First-principles data

crystal  case  functional  remark  hydrogen binding energy relative to the interstitial 1.8 Å inside amorphous Si3N4, with the Fermi level at the middle of the GaN band gap (positive if bound) [eV]  binding energy of H referenced to interstitial H (1.8 Å into the amorphous Si3N4), Fermi energy at the CBM of GaN, positive = bound [eV]
N dangling bond plus added H (two Si back-bonds) near the Si3N4/GaN polar-face interfaces  4.6 Å into amorphous Si3N4 from interface 2 (N face, (000-1), of GaN)  HSE06 hybrid DFT  one site in one model; a lower structure may be missing; not checked against measurements  0.27  0.27